Simulation summary

Calculations on the saddle point for C migration into the Rh(111) surface (1.8 C atoms/nm², between its most stable site on the surface and that up to 2.15 Å deep) with rev-vdW-DF2 yield a lower frequency of the two C modes orthogonal to the reaction coordinate in a rigid host of 559 1/cm and a C vib. freq. (fixed host, higher of 2 modes ⊥ to path) of 828 1/cm.